DFT results

crystal  case  method  remark  result
a-InGaZnO (In:Ga:Zn = 3:1:2)  O atom (bonded to 2 In and 2 Ga; 3.58 Å from the defect) at an O vacancy holding two H (charge 0; as two H on metals; the missing O was bonded to 4 In; nearest metals In at 2.1 Å, In at 2.2 Å, In at 2.5 Å, In at 2.5 Å and Ga at 3.6 Å)  r2SCAN meta-GGA  such values missed their lab check; a learned potential made the glass  ¹⁷O quadrupolar coupling constant C_Q 3.80 MHz; quadrupolar asymmetry 0.48
amorphous In-Ga-Zn oxide (In:Ga:Zn = 3:2:1)  O atom (bonded to 1 In, 1 Ga and 1 Zn; 3.20 Å from the defect) at an O vacancy (charge +2; the missing O was bonded to 1 Ga and 3 Zn; nearest metals Zn at 2.4 Å, Zn at 2.5 Å, Zn at 2.6 Å, Ga at 2.7 Å and In at 3.1 Å)  LAK on r²SCAN geometries  such values missed their lab check; a learned potential made the glass  ¹⁷O quadrupolar coupling constant C_Q 3.63 MHz
amorphous In-Ga-Zn oxide (In:Ga:Zn = 1:4:1)  O atom (bonded to 2 Ga and 1 Zn; 3.19 Å from the defect) at an O vacancy (charge 0; the missing O was bonded to 3 Ga; nearest metals Ga at 1.4 Å, Ga at 1.7 Å, Ga at 2.4 Å, Ga at 3.5 Å and In at 3.6 Å)  r2SCAN meta-GGA  such values missed their lab check; a learned potential made the glass  ¹⁷O quadrupolar coupling constant C_Q -5.05 MHz; quadrupolar asymmetry 0.85
amorphous In-Zn-O with In:Zn = 2:1  O atom (bonded to 2 In and 2 Zn; 3.45 Å from the defect) at an O vacancy (charge +2; the missing O was bonded to 3 In and 1 Zn; nearest metals In at 2.3 Å, Zn at 2.4 Å, In at 2.7 Å, In at 2.8 Å and In at 3.0 Å)  HSE06 on r²SCAN geometries  such values missed their lab check; a learned potential made the glass; includes a lasting rearrangement of the glass  ¹⁷O quadrupolar coupling constant C_Q -2.78 MHz
a-InGaZnO (In:Ga:Zn = 4:1:1)  O atom (bonded to 3 In; 2.75 Å from the defect) at an O vacancy (charge +2; the missing O was bonded to 3 In; nearest metals In at 2.3 Å, In at 2.4 Å, In at 2.8 Å, In at 3.6 Å and In at 3.6 Å)  r2SCAN meta-GGA  such values missed their lab check; a learned potential made the glass; includes a lasting rearrangement of the glass  ¹⁷O quadrupolar coupling constant C_Q 4.56 MHz; quadrupolar asymmetry 0.67
amorphous Ga-Zn-O with Ga:Zn = 1:2  O atom (neighbours Ga at 1.86 Å (which has 4 O), Ga at 1.91 Å (3 O), Zn at 1.99 Å (4 O); 2.02 Å from the defect) at an O vacancy (charge 0; the missing O was bonded to 1 Ga and 3 Zn; nearest metals Ga at 1.4 Å, Zn at 2.0 Å, Zn at 2.4 Å, Zn at 2.5 Å and Ga at 3.4 Å)  LAK on r²SCAN geometries  such values missed their lab check; a learned potential made the glass; includes a lasting rearrangement of the glass  ¹⁷O quadrupolar coupling constant C_Q 2.92 MHz; quadrupolar asymmetry 0.41
amorphous In-Ga-O with In:Ga = 1:1  O atom (bonded to 3 In and 1 Ga; 3.10 Å from the defect) at an O vacancy with one H 3.0 Å away (charge +1; as H on metal; the missing O was bonded to 2 In and 2 Ga; the metals nearest to the vacant site are In at 2.2 Å, Ga at 2.4 Å, Ga at 2.4 Å, In at 2.8 Å and Ga at 3.4 Å)  HSE06 on r²SCAN geometries  such values missed their lab check; a learned potential made the glass  ¹⁷O quadrupolar coupling constant C_Q -3.11 MHz
amorphous Ga-Zn oxide (Ga:Zn = 1:5)  O atom (bonded to 2 Ga and 1 Zn; 3.24 Å from the defect) at an O vacancy (charge +2; the missing O was bonded to 4 Zn; nearest metals Zn at 1.6 Å, Zn at 1.9 Å, Zn at 2.2 Å, Zn at 2.5 Å and Zn at 3.1 Å)  r2SCAN meta-GGA  such values missed their lab check; a learned potential made the glass; includes a lasting rearrangement of the glass; the sign means little, as η is near 1  ¹⁷O quadrupolar coupling constant C_Q 3.26 MHz; quadrupolar asymmetry 0.91
amorphous In-Ga-O with In:Ga = 1:5  O atom (bonded to 4 Ga; to 3 Ga without the defect; 2.81 Å from the defect) at an O vacancy holding one H (charge +1; as H on metal; the missing O was bonded to 1 In and 2 Ga; nearest metals Ga at 1.7 Å, Ga at 1.8 Å, In at 2.6 Å, Ga at 3.3 Å and In at 3.7 Å)  r2SCAN meta-GGA  such values missed their lab check; a learned potential made the glass  ¹⁷O quadrupolar coupling constant C_Q -1.95 MHz; quadrupolar asymmetry 0.22
amorphous In-Ga-O with In:Ga = 2:1  O atom (bonded to 2 In and 2 Ga; 3.94 Å from the defect) at interstitial H (charge +1; as a hydroxyl; nearest metals In at 2.3 Å, Ga at 2.4 Å, Ga at 2.7 Å, In at 3.0 Å and In at 3.2 Å)  LAK on r²SCAN geometries  such values missed their lab check; a learned potential made the glass  ¹⁷O quadrupolar coupling constant C_Q 4.38 MHz
amorphous Ga-Zn-O with Ga:Zn = 2:1  O atom (bonded to 2 Ga and 1 Zn; 2.58 Å from the defect) at an O vacancy with one H 2.6 Å away (charge -1; as H on metal; the missing O was bonded to 3 Ga; the metals nearest to the vacant site are Ga at 1.4 Å, Ga at 1.6 Å, Ga at 2.2 Å, Ga at 3.4 Å and Zn at 3.4 Å)  LAK on r²SCAN geometries  such values missed their lab check; a learned potential made the glass; metals trap two of the electrons  ¹⁷O quadrupolar coupling constant C_Q 5.40 MHz
amorphous Ga-Zn oxide (Ga:Zn = 5:1)  O atom (bonded to 1 Ga and 2 Zn; to 2 Ga and 1 Zn without the defect; 3.75 Å from the defect) at an O vacancy (charge +2; the missing O was bonded to 2 Ga and 1 Zn; nearest metals Ga at 2.1 Å, Ga at 2.5 Å, Zn at 2.6 Å, Ga at 2.9 Å and Ga at 3.3 Å)  LAK on r²SCAN geometries  such values missed their lab check; a learned potential made the glass; includes a lasting rearrangement of the glass; the sign means little, as η is near 1  ¹⁷O quadrupolar coupling constant C_Q 4.17 MHz
a-InGaZnO (In:Ga:Zn = 2:1:3)  O atom (bonded to 2 In, 1 Ga and 1 Zn; 3.40 Å from the defect) at an O vacancy (charge 0; the missing O was bonded to 3 In and 1 Zn; nearest metals In at 1.7 Å, Zn at 1.9 Å, In at 2.5 Å, In at 2.6 Å and In at 3.2 Å)  HSE06 on r²SCAN geometries  such values missed their lab check; a learned potential made the glass; includes a lasting rearrangement of the glass  ¹⁷O quadrupolar coupling constant C_Q -2.65 MHz
amorphous In-Ga-O with In:Ga = 3:1  O atom (bonded to 2 In and 2 Ga; 3.18 Å from the defect) at interstitial H (charge +1; as a hydroxyl; nearest metals Ga at 2.4 Å, In at 2.6 Å, In at 2.7 Å, In at 3.4 Å and In at 3.6 Å)  LAK on r²SCAN geometries  such values missed their lab check; a learned potential made the glass  ¹⁷O quadrupolar coupling constant C_Q -3.20 MHz
a-InGaZnO (In:Ga:Zn = 5:1:3)  O atom (bonded to 1 In and 2 Ga at 1.86 to 2.17 Å), pristine structure from quench run 6  r2SCAN meta-GGA  such values missed their lab check; a learned potential made the glass  ¹⁷O quadrupolar coupling constant C_Q 6.22 MHz; quadrupolar asymmetry 0.09
amorphous In-Zn-O with In:Zn = 1:5  O atom (bonded to 4 Zn; 2.65 Å from the defect) at interstitial H (charge -1; as a hydroxyl; nearest metals Zn at 2.4 Å, Zn at 2.4 Å, Zn at 2.6 Å, Zn at 2.8 Å and In at 2.9 Å)  LAK on r²SCAN geometries  such values missed their lab check; a learned potential made the glass; it may ionize in a larger cell; metals trap two of the electrons, and in HSE06 such forms are almost never as stable as charge +1  ¹⁷O quadrupolar coupling constant C_Q -3.13 MHz